First-principles data

amorphous HfO$_2$ slab bearing 6.7 F atoms per nm² of surface, band of the antisymmetric Hf-O stretch of O bonded to three Hf (mixed with the Hf-F stretch of F bonded to Hf; one mode per cell), 1.2 nm² cell | rev-vdW-DF2 (remark: one small patch, and a learned potential made the glass) | d$_{avg}$ of the bonds involved in the stretching mode 2.019 Å
(0001) face of beta-Si$_3$N$_4$ carrying 6.0 NH$_2$ sites and 6.0 NH sites per nm², band of the N-H stretch of hydrogen-bonded NH2 bonded to Si (the higher in wavenumber of 2 such; one mode per cell) at the reacting site before the step N-H* + N-Hf(NH2)3* → (N)2Hf(NH2)2* + NH3 (earlier: HfCl4 binds at N-H and loses Cl as HCl, then NH3 replaces the grafted group's Cl with NH2, releasing HCl (three times)), 1.5 nm² cell | GGA-PBEsol | d$_{avg}$ of the bonds involved in the stretching mode 1.041 Å
amorphous SiO2 with 4.1 OH per nm², band of the Si-O stretch of O bonded to Hf and Si (the higher in wavenumber of 2 such; one mode per cell) at the reacting site after the step (O)2Hf(NEtMe)2* + H2O → (O)2Hf(NEtMe)(OH)* + HNEtMe (earlier: Hf(NEtMe)4 binds at O-H and loses NEtMe as HNEtMe, then the grafted group loses NEtMe as HNEtMe to another O-H), 1.5 nm² cell | GGA-PBEsol (remark: one small patch, and a learned potential made the glass; the product may have lower forms) | d$_{avg}$ of the bonds involved in the stretching mode 1.614 Å
AlN(10-10) passivated with one OH group on every outermost Al and one H atom on every outermost N, band of the O-H stretch of weakly hydrogen-bonded OH bonded to Al (one mode per cell) at the reacting site after the step O-H* + Hf(NMe2)4 → O-Hf(NMe2)3* + HNMe2, 0.9 nm² cell | rev-vdW-DF2 (remark: the product may have lower forms) | d$_{avg}$ of the bonds involved in the stretching mode 0.972 Å